Simulation summary

formula; system; functional; remark; result
α-cristobalite SiO₂(101) surface with 4.9 single silanol groups/nm²; "reaction O-Sn(NMe2)(OH)2* + H2O → O-Sn(OH)3* + HNMe2 (co-reactant's ligand exchange; following O-H* + Sn(NMe2)4 → O-Sn(NMe2)3* + HNMe2 and then O-Sn(NMe2)3* + H2O → O-Sn(NMe2)2(OH)* + HNMe2 and then O-Sn(NMe2)2(OH)* + H2O → O-Sn(NMe2)(OH)2* + HNMe2; the grafted Sn is bonded to one O of the surface), A_cell = 1.63 nm²"; HSE06-D3(BJ)//r²SCAN+rVV10 with a CCSD(T) cluster correction; r2SCAN+rVV10 missed its lab check on barriers; "forward barrier from the adsorbed state 0.36 eV; energy of the transition state with respect to the infinitely separated reactants -0.27 eV; reverse barrier height measured from the adsorbed product state 1.03 eV; overall energy barrier including desorption (largest rise from any state to a subsequent one) 1.30 eV"
amorphous Si₃N₄ functionalized with NH₂ (4.3/nm²) and NH (4.3/nm²); "etch step (*N)SiF3 + HF(g) + HF(g) → *NH + HF(g) + SiF4(g) (HF breaking the last Si-N back bond, with a second HF as the proton's relay; once the site has reacted with 2 HF; the site also has a dative bond to *NH2), reacting Si initially bonded to three F (1.61, 1.61, 1.63 Å) and two N (1.73, 2.15 Å), breaking the 1.73 Å bond, cell area 1.16 nm²"; RPBE//r²SCAN+rVV10; "r2SCAN+rVV10 missed its lab check on barriers; a barrierless path may exist; a higher saddle may lie on the way; its edge-sharing tetrahedra may be unusually reactive; one patch of a glass that a learned potential made; one site of one small amorphous model; the relay never takes the proton; the saddle covers only part of the step; the surface is metastable, as it has a lower form"; "forward barrier from the adsorbed state 1.54 eV; ETS (relative to separated reactants) 0.75 eV; activation energy of the reverse reaction starting from the adsorbed products 1.91 eV"
(2×1)-reconstructed Si(100) surface with each dimer atom capped by a single H; "etch step F2(g) → F (on a further Si and a further Si) + F (on the site's own Si), with the surface's Si-Si parted (the first reaction of F2 near the Si-Si dimer bond of (*Si)2(*SiH)SiH; biaxially strained by +2%), A_cell = 1.23 nm²"; r²SCAN+rVV10; "this method missed its lab check on barriers; another bond may react more easily; no saddle was found"; forward barrier from the starting geometry of the path 0.00 eV
(2×1)-reconstructed Ge(100) surface with one OH/H pair on every dimer and all OH on the same side of the row; etch step (*Ge)2(*GeH)Ge(OH) + HF(g) + HF(g) → (*Ge)2GeF(OH) + *GeH2 + HF(g) (HF breaking the Ge-Ge dimer bond, with a second HF as the proton's relay), at the Ge whose 2.51 Å bond ruptures, initially bound to O at 1.80 Å and to Ge at 2.44, 2.45 and 2.51 Å, lateral cell area 1.28 nm²; RPBE//r²SCAN+rVV10; "r2SCAN+rVV10 missed its lab check on barriers; the relay never takes the proton"; "forward barrier from the adsorbed state 1.67 eV; ETS (relative to separated reactants) 0.73 eV; ΔE‡_rev (from an intermediate) 1.26 eV"